First-principles data

reaction SiH* → H* + Si* on NiSi(010); non-spin-polarized r2SCAN+rVV10//rev-vdW-DF2 in VASP (remark: the same calculation in rev-vdW-DF2 missed its lab check; these minima needn't be the lowest); forward barrier from the local minimum just before the transition state 0.011 eV; reverse barrier from the local minimum just after the transition state 0.402 eV